DFT results

1. thermal ALD cycle MoCl5 / purge / O2 / purge for Mo on Mo(321), doses: 10 Pa for 2 s then 100 Pa for 10 s, with 5 s purges: a mean-field microkinetic model on r2SCAN+rVV10//rev-vdW-DF2 (worse than guessing on published processes) (remark: this model missed its lab check; every site acts as a step edge in the model; saturation is unsure, as dense layers rebuild the surface; no growth of Mo, with solid MoO2 favoured; that may be false, as this functional puts deposition too far uphill) net Mo growth per cycle (100 °C) 0.00 atoms/nm², net Mo growth per cycle (200 °C) 0.00 atoms/nm², net Mo growth per cycle (300 °C) 0.00 atoms/nm², net Mo growth per cycle (400 °C) 0.00 atoms/nm²